First-principles data

crystal & symmetry & case & functional & remark & defect formation energy [eV] \\
\hline
Au$_3$Cu$_5$Sn$_8$ & P-3m1 & neutral H interstitial defect (H$_{\mathrm{i}}$), pure-element reservoirs, 48-atom supercell & DFT (PBEsol) & - & 0.82 \\
Ti$_6$CN & P-31c & neutral vacant Ti site (Va$_{\mathrm{Ti}}$), pure-element reservoirs, 48-atom supercell & DFT (PBEsol) & - & 3.92 \\
Sc$_6$RuBi$_2$ & P-62m & neutral vacant Bi site (Va$_{\mathrm{Bi}}$), pure-element reservoirs, 27-atom supercell & PET-MAD-S 1.6 (machine-learned potential) & - & 3.50 \\
ScCu$_2$Al$_3$ & P6/mmm & neutral Sc-on-Cu antisite defect (Sc$_{\mathrm{Cu}}$), pure-element reservoirs, 36-atom supercell & DFT (r2SCAN) & - & 2.04 \\
Cd$_2$SnS$_2$Se & P3m1 & neutral Se-on-S antisite defect (Se$_{\mathrm{S}}$) (next to 6 Cd), pure-element reservoirs, 24-atom supercell & r²SCAN+rVV10 & - & 0.24 \\
KCrC$_4$H$_4$O$_{10}$ & C2/m & neutral vacant O site (Va$_{\mathrm{O}}$) (site 2 of 3), pure-element reservoirs, 40-atom supercell & hybrid DFT (HSE06) & - & 4.45 \\
NpCuPO & P4/nmm & neutral O vacancy, 32-atom cell, from the pure elements & DFT (PBEsol) & - & 4.92 \\
Zr$_2$BTe & P6$_3$/mmc & neutral vacant Zr site (Va$_{\mathrm{Zr}}$), pure-element reservoirs, 32-atom supercell & MS-PBEl & doubtful: it includes the strain energy of another functional's geometry & 5.30 \\
PdNi$_3$B$_2$ & Fmm2 & neutral vacant Pd site (Va$_{\mathrm{Pd}}$), pure-element reservoirs, 36-atom supercell & DFT (PBEsol) & - & 1.24 \\
niccolite (nickel arsenide) & - & neutral vacant As site (Va$_{\mathrm{As}}$), Ni-rich limit, 32-atom supercell & PET-OMat-S (machine-learned potential) & - & 0.89 \\
Pd$_3$Te$_2$ & R32 & neutral Pd-on-Te antisite defect (Pd$_{\mathrm{Te}}$), Pd-rich limit, 35-atom supercell & TM & doubtful: it includes the strain energy of another functional's geometry & 2.28 \\
RuCu8Al3 & P3m1 & neutral Ru-on-Cu antisite (site 1 of 8), 36-atom cell, from the pure elements & BEEF-vdW & doubtful: it includes the strain energy of another functional's geometry & 0.26 \\
MgZrPdAg & F-43m & neutral vacant Mg site (Va$_{\mathrm{Mg}}$), pure-element reservoirs, 32-atom supercell & hybrid DFT (HSE06) & doubtful: it includes the strain energy of another functional's geometry & 2.45 \\
Mo$_7$Ag & P4/mmm & neutral vacant Mo site (Va$_{\mathrm{Mo}}$) (site 2 of 3), Mo-rich limit, 32-atom supercell & r²SCAN+rVV10 & - & 3.16 \\
SnGe10Si & P3m1 & neutral Si vacancy, 48-atom cell, from the pure elements & r²SCAN+rVV10 & doubtful: a label or description may not fit the structure that was computed & 2.24 \\
BaCaRh$_2$Ge$_2$ & P4mm & neutral vacant Rh site (Va$_{\mathrm{Rh}}$), pure-element reservoirs, 24-atom supercell & DFT (r2SCAN) & - & 2.18 \\
ZrPd$_{12}$Bi$_3$ & P4/mmm & neutral Kr interstitial defect (Kr$_{\mathrm{i}}$), pure-element reservoirs, 32-atom supercell & SOGGA & doubtful: it includes the strain energy of another functional's geometry & 5.07 \\
Sn$_2$PtS$_2$Se$_4$ & P3m1 & neutral S-on-Se antisite defect (S$_{\mathrm{Se}}$) (site 3 of 4), pure-element reservoirs, 63-atom supercell & PET-OMat-S (machine-learned potential) & doubtful: it includes the strain energy of another functional's geometry & 0.01 \\
NbMo$_4$Pt$_2$Cu & P-4m2 & neutral vacant Nb site (Va$_{\mathrm{Nb}}$), pure-element reservoirs, 32-atom supercell & DFT (PBEsol) & - & 3.31 \\
Rh$_2$PtSn & P4/mmm & neutral Pt-on-Rh antisite defect (Pt$_{\mathrm{Rh}}$), pure-element reservoirs, 32-atom supercell & DFT (PBEsol) & - & -0.20 \\
ordered Cd$_{0.875}$Zn$_{0.125}$S & Imm2 & neutral vacant Cd site (Va$_{\mathrm{Cd}}$) (site 4 of 4), pure-element reservoirs, 32-atom supercell & r²SCAN+SOC & doubtful: it includes the strain energy of another functional's geometry & 3.30 \\
Ti$_3$Nb$_2$Al$_2$ & R-3m & neutral vacant Nb site (Va$_{\mathrm{Nb}}$), pure-element reservoirs, 28-atom supercell & LAK & doubtful: it includes the strain energy of another functional's geometry & 1.70 \\
HfTiGe & P4/nmm & neutral Ti-on-Hf antisite defect (Ti$_{\mathrm{Hf}}$), pure-element reservoirs, 24-atom supercell & AM05 & doubtful: it includes the strain energy of another functional's geometry & 0.48 \\
ordered Ga$_{0.375}$Al$_{0.625}$P & R3m & neutral Al-on-P antisite defect (Al$_{\mathrm{P}}$) (site 7 of 8), pure-element reservoirs, 48-atom supercell & WC & doubtful: it includes the strain energy of another functional's geometry & 4.05 \\